Ca5Al2Bi6 [Pbam], (120) surface, ending in half a plane of Ca over CaBi | r2SCAN+rVV10 | directionally averaged tensile surface stress: 0.4 N/m
monoclinic C6H8CdI2N4 (001) [C2/c], H termination above CH | r2SCAN+rVV10 | directionally averaged tensile surface stress: 0.0 N/m
orthorhombic Au4Ge4La3 (100) [Immm], Au4Ge4La3 termination above Au4Ge4La3 | DFT (r2SCAN) | directionally averaged tensile surface stress: 1.1 N/m
Ba2BiCoO6 [I4/mmm], (101) surface, ending in half a plane of Bi over BaO2 | DFT (r2SCAN) | directionally averaged tensile surface stress: 0.6 N/m
Ba3Mg7In4 [C2/m], (100) surface, ending in Ba over Mg | DFT (r2SCAN) | directionally averaged tensile surface stress: 0.7 N/m
Mn5Ga2B2 [Cmce], (100) surface, ending in Ga over 2 Mn | DFT (r2SCAN) | directionally averaged tensile surface stress: 1.1 N/m
tetragonal MoO5P (001) [P4/n], O termination above Mo and 4 O | r2SCAN+U+rVV10 | directionally averaged tensile surface stress: 1.1 N/m
antiperovskite AlLa3N (111) [Pm-3m], half a layer of N termination above La3Al | r2SCAN+rVV10 | directionally averaged tensile surface stress: 0.7 N/m
tetragonal Bi2BrHoO4 (001) [P4/mmm], half a layer of Br termination above Bi | DFT (r2SCAN) (remark: 4f levels left out) | directionally averaged tensile surface stress: 0.3 N/m
orthorhombic NbO8Se2Y (110) [Cmce], 3 O termination above 3 O and OSe | DFT (r2SCAN) | directionally averaged tensile surface stress: 0.0 N/m
monoclinic O5SeU (10-1) [P21/m], Se (out of O2Se) termination above 2 O, 2 O (out of O2Se) and O | r2SCAN+rVV10 | directionally averaged tensile surface stress: 0.4 N/m
cubic Cl6PtTl2 (111) [Fm-3m], TlCl3 termination above Pt | r2SCAN+rVV10 | directionally averaged tensile surface stress: 0.1 N/m
Ba5SrAu5 [C2/m], (010) surface, ending in Ba5SrAu5 over Ba5SrAu5 | DFT (r2SCAN) | directionally averaged tensile surface stress: 0.3 N/m
CaZn [Cmcm], (110) surface, ending in Ca over Zn | DFT (r2SCAN) | directionally averaged tensile surface stress: 0.6 N/m
tetragonal In8IrY2 (113) [P4/mmm], 2 In termination above YIn | DFT (r2SCAN) | directionally averaged tensile surface stress: 1.9 N/m
monoclinic Er3LaS6 (001) [P21/m], S termination above ErS | DFT (r2SCAN) (remark: 4f levels left out) | directionally averaged tensile surface stress: 0.5 N/m
triclinic C10H12Br10S8 (010) [P-1], 2 H termination above S | r2SCAN+rVV10 | directionally averaged tensile surface stress: 0.1 N/m
orthorhombic MgMn2Se3 (103) [Immm], MgMn2Se3 termination above MgMn2Se3 | DFT (r2SCAN) | directionally averaged tensile surface stress: 1.6 N/m
tetragonal Mn7N2Zn (101) [P4/mmm], half a layer of MnZn termination above Mn2N | DFT (r2SCAN) | directionally averaged tensile surface stress: 1.3 N/m
orthorhombic Si4Y3 (100) [Cmcm], Si4Y3 termination above Si4Y3 | DFT (r2SCAN) | directionally averaged tensile surface stress: 1.2 N/m
tetragonal BaP4Pd2 (110) [I4/mmm], half a layer of Ba termination above 2 P | DFT (r2SCAN) | directionally averaged tensile surface stress: -0.8 N/m
monoclinic Ge3O8Sr2 (110) [C2/m], O termination above O and SrGe | DFT (r2SCAN) | directionally averaged tensile surface stress: 2.7 N/m
cubic SbSiV6 (111) [Pm-3], half a layer of Si termination above 3 V | DFT (r2SCAN) | directionally averaged tensile surface stress: 0.5 N/m
simple cubic Bi [Pm-3m], (110) surface, ending in Bi over Bi | r2SCAN+rVV10 | directionally averaged tensile surface stress: 0.1 N/m